Computed values

Task: estimate the PBE result for InYAl2N4 (indium yttrium aluminum nitride) (space group Pmm2).
Answer: theoretical density 5.004 g/cm³, mean nearest-neighbour (NN) spacing 1.991 Å, cell length a 3.495 Å, cell length b 4.687 Å, lattice parameter c 6.356 Å and average distance from the Y site to its 3 nearest neighbors 2.243 Å